GFN1-xTB (tight binding) run on NbSe2 (Pa-3) finished: DOS within ~0.4 eV of EF = 2.261 states/eV per atom, modulus of rigidity (Hill average) = 23.69 GPa, polycrystalline Young's modulus (Hill) = 63.47 GPa, energy relative to the 1T phase = 29.96 meV per atom, Poisson's ratio (Voigt–Reuss–Hill average) = 0.340, longitudinal sound velocity vl (polycrystalline) = 3.687 km s⁻¹
HSE06 run on Fe-Cu compound Fe3Cu4 (R3, no. 146), +3% (10-10) biaxial strain finished: calculated energy band gap = 0.00 eV
r2SCAN run on Fe-Co-Ni compound Fe12Co3Ni (Pm-3m, no. 221) finished: magnetic moment per atom = 2.41 μ_B/atom
PET-OMat-S+D3(BJ) (machine-learned potential) run on strontium platinum iodide SrPtI6 (R-3m, no. 166) finished: E_f = -0.97 eV per atom
r2SCAN run on rubidium zirconium titanium antimonide Rb4ZrTiSb4 (I222, no. 23) finished: bulk modulus K = 17 GPa
PBEsol run on copper zinc lead telluride Cu2ZnPbTe4 (Aem2, no. 39), in the Cu2ZnGeTe4 lattice finished: calculated energy band gap = 0.00 eV
r2SCAN run on Ti-Co-Pt-Zn compound TiCoPtZn (F-43m, no. 216), in the TiCoNiZn lattice finished: DOS within ~0.2 eV of EF = 0.298 states/eV per atom, average Fermi velocity = 4.235 10⁵ m/s, spin polarization near the Fermi level = 87.68 %, modulus of rigidity (Hill average) = 98.43 GPa, polycrystalline Young's modulus (Hill) = 267.9 GPa, C11 = 381.7 GPa
PBEsol run on copper palladium nitride CuPdN2 (I-42d, no. 122) finished: average volume per atom = 11.6 Å³/atom